HSE06 run on SrMnF₆ (space group #166) finished: maximum magnitude of the atomic-sphere moment μ(Mn) = 2.52 μ_B
r2SCAN with spin–orbit coupling run on MgInVO4 (space group P4122) finished: local orbital moment on V for spin quantisation along the c axis = -0.013 μ_B, orbital contribution to the V magnetic moment with spins oriented along the a axis = -0.037 μ_B
r2SCAN+rVV10 shifted to the HSE06 gap run on Rb₂Sc₂TiS₆ (space group #12) finished: static refractive index n(0) = 2.43, optical dielectric constant = 5.93, index of refraction at 589 nm = 2.79, optical birefringence (λ → ∞) = 0.279, birefringence Δn at 589 nm = 0.557, direct absorption edge (α = 1 μm⁻¹) = 2.33 eV
r2SCAN run on NbP₃O₉ (space group #9) finished: Vzz(Nb) = -13.2 ×10²¹ V/m², Nb-site field-gradient asymmetry parameter = 0.16, unsigned quadrupole coupling constant (QCC) of Nb = 102 MHz, position of the highest-frequency peak in the niobium NQR spectrum = 16.9 MHz
r2SCAN+rVV10 run on In₂Bi (space group #71) finished: color coordinate L* = 91, a* value = 2, yellowness (b*) = 2, C* value in CIELAB color space = 3
r2SCAN run on Zr₃Fe (space group #12) finished: E_form = 0.00 eV/atom
r2SCAN run on CuCo₅Te₈ (space group #216) finished: average Bader charge of Cu = 0.17 e, average Bader charge of Co = 0.21 e, average Bader charge of Te = -0.15 e
r2SCAN run on Y4PdPt2 (space group R-3m) finished: real part of the dielectric function at 633 nm = -5.3, ε″(633 nm) = 8.7
r2SCAN run on Sr₂NiZn₇ (space group #115) finished: reflectance dip wavelength = 500 nm, reflectance R(λ_dip) = 62 %
r2SCAN+rVV10 run on Ca₂CdAs₂ (space group #36) finished: C11 = 121 GPa, C12 = 36.2 GPa, C13 = 29.4 GPa, C22 = 90.3 GPa, C23 = 33.3 GPa, C33 = 52.8 GPa
r2SCAN run on Ni₉InGa₂ (space group #123) finished: ε2^inter(0.5 eV) = 41, ε2^inter(0.75 eV) = 67, ε2^inter(1 eV) = 65, ε2^inter(1.25 eV) = 53, ε2^inter(1.5 eV) = 42, ε2^inter(2 eV) = 23
r2SCAN run on Rh₃IrZn₂ (space group #123) finished: C11 = 384 GPa, C12 = 125 GPa, C13 = 203 GPa, C33 = 228 GPa, C44 = 141 GPa, C66 = 110 GPa
r2SCAN run on HfTiAl2 (space group P4/mmm) finished: fractional change in magnetic moment per fractional change in volume = 4.92, modulus of hydrostatic compression = 113 GPa
r2SCAN+rVV10 run on thorium monoselenide (space group #225) finished: ε2^inter(0.5 eV) = 25, ε2^inter(0.75 eV) = 41, ε2^inter(1 eV) = 46, ε2^inter(1.25 eV) = 19, ε2^inter(1.5 eV) = 10, ε2^inter(2 eV) = 4.6
r2SCAN with spin–orbit coupling run on SrCaSe2 (space group P63/mmc) finished: valence-band spin splitting = 0.00 meV, spin-splitting parameter α of the valence band = 0.00 eV Å, conduction-band spin splitting = 0.00 meV, conduction-band spin-splitting coefficient α = 0.00 eV Å
r2SCAN run on Bi₆Ti₃TeO₁₈ (space group #1) finished: me* (8° from [110]) = 0.74 m_e, me* (8° from [1−10]) = 0.80 m_e
r2SCAN run on W₂PdPt₈ (space group #12) finished: NN W–Pt separation = 2.71 Å, closest Pt–Pt contact distance = 2.73 Å, NN Pd–Pt separation = 2.79 Å
r2SCAN run on Ca₅Cu₂In (space group #140) finished: ε2^inter(3 eV) = 3.4, ε2^inter(5 eV) = 3.9
r2SCAN run on Eu₂TiSbO₇ (space group #46) finished: spontaneous magnetization = 1.07 T, spin polarisation P(EF) = 100 %
r2SCAN run on Ca₂In₈Bi (space group #123) finished: volume = 27.7 Å^3/atom
r2SCAN run on Ta2V2Mo3 (space group C2/m) finished: DOS at the Fermi level (SOC included) = 0.83 per eV per atom
r2SCAN+rVV10 run on C₃H₄KN₇O (space group #4) finished: ratio of bulk modulus to shear modulus = 2.07, longitudinal wave speed cL = 4.54 km/s, S-wave velocity VS = 2.46 km/s, mean sound speed = 2.75 km/s, TD = 373 K, minimum lattice thermal conductivity = 1.1 W/m·K
r2SCAN run on Y₂RhZn₁₆ (space group #160) finished: closest Zn–Zn contact distance = 2.52 Å, NN Rh–Zn separation = 2.59 Å, NN Y–Rh separation = 2.99 Å, NN Y–Zn separation = 3.07 Å
r2SCAN+U run on KGdCu₂F₈ (space group #97) finished: NN Cu–F separation = 1.89 Å, NN Gd–F separation = 2.32 Å, NN K–F separation = 2.62 Å
r2SCAN run on YPd₂Zn₅ (space group #71) finished: ε2^inter(0.5 eV) = 100, ε2^inter(0.75 eV) = 78, ε2^inter(1 eV) = 48, ε2^inter(1.25 eV) = 34, ε2^inter(1.5 eV) = 26, ε2^inter(2 eV) = 9.9
r2SCAN run on CaScPd₂As₂ (space group #194) finished: N(EF) = 0.30 per eV per atom
r2SCAN run on LaNi₂Ag₃ (space group #191) finished: NN Ni–Ag separation = 2.66 Å, NN La–Ni separation = 3.11 Å
r2SCAN run on SrAu₄Cd₂ (space group #139) finished: ε2^inter(0.5 eV) = 28, ε2^inter(0.75 eV) = 30, ε2^inter(1 eV) = 28, ε2^inter(1.25 eV) = 29, ε2^inter(1.5 eV) = 29, ε2^inter(2 eV) = 27
r2SCAN+rVV10 run on Rb₂NbOCl₅ (space group #107) finished: per-atom electron population of the occupied Rb(4p) states = 6.0, centre of gravity of the occupied Rb 4p states with respect to the top of the valence band = -8.83 eV, per-atom electron population of the occupied Nb(4d) states = 2.9, centre of gravity of the occupied Nb 4d states with respect to the top of the valence band = -3.28 eV, per-atom electron population of the occupied O(2p) states = 4.6, centre of gravity of the occupied O 2p states with respect to the top of the valence band = -2.59 eV
r2SCAN run on Ni₃Pt (space group #12) finished: unscreened Drude plasma frequency ħω_p = 6.17 eV, unscreened plasma energy (minimum over polarisation directions) = 5.15 eV, plasmonic FOM (−Re ε/Im ε) at 633 nm = 0.61, solar absorptance of an opaque sample = 28 %, visible light transmittance of a 10 nm film = 19 %, width of the photon-energy range with hyperbolic dispersion = 0.00 eV
r2SCAN run on BaLaMnN₄ (space group #11) finished: C46 = -3.8 GPa
r2SCAN+rVV10 run on Fr₄Sb₂S₅ (space group #8) finished: energy above the convex hull = 23 meV/atom, crystal density = 4.84 g/cc, formation energy with SOC = -1.007 eV/atom